Simulation summary

Task: estimate the LDA result for cubic Li₂PtSb [F-43m, no. 216].
Answer: atomic volume 15.0 Å3/atom